Calculated properties

When an O vacancy near the interface of amorphous SiO2 on amorphous InGaZnO4 (model 2) (1.2 Å into the amorphous InGaZnO4 from interface 1) is calculated with TASK (remark: one site in one model; one charge is only metastable; the defect moves or rebonds away from this site; a lower state of another sort isn't counted; an unsure charge correction; a lower structure may be missing; the same calculation in HSE06 missed its lab check), the transition level above valence band of amorphous InGaZnO4 (+2/+1) is 4.04 eV.